Computed values

Mo native oxide, modeled as a-MoO3 with 4.1 OH/nm², reaction O-[C4H12NSi]* + MoCl5 → O-MoCl4* + [C4H12NSi]Cl at a full inhibitor layer of bis(dimethylamino)dimethylsilane (bound by SiMe2(NMe2)2 + H* → SiC4H12N* + C2H7N; 2.0 per nm²), less one molecule per cell,, 1.46 nm² periodic slab model; r²SCAN+rVV10 (remark: an unconfirmed saddle; one patch of a glass that a learned potential made); transition-state Si–Cl distance (reacting atoms) 2.24 Å; transition-state Mo–O distance (reacting atoms) 1.90 Å; transition-state Si–O distance (reacting atoms) 1.95 Å; transition-state Mo–Cl distance (reacting atoms) 2.57 Å
amorphous HfO2 surface bearing 6.7 OH groups per nm², reaction O-[C3H9Si]* + HfCpCl3 → O-Hf(C5H5)Cl2* + [C3H9Si]Cl (HfCpCl3 = trichloro(cyclopentadienyl)hafnium) at a full inhibitor layer of (dimethylamino)trimethylsilane (bound by SiMe3(NMe2) + H* → SiC3H9* + C2H7N; 2.5 per nm²), 1.19 nm² periodic slab model; r²SCAN+rVV10 (remark: one patch of a glass that a learned potential made); transition-state Si–Cl distance (reacting atoms) 2.37 Å; transition-state Hf–O distance (reacting atoms) 2.05 Å; transition-state Si–O distance (reacting atoms) 2.04 Å; transition-state Hf–Cl distance (reacting atoms) 2.59 Å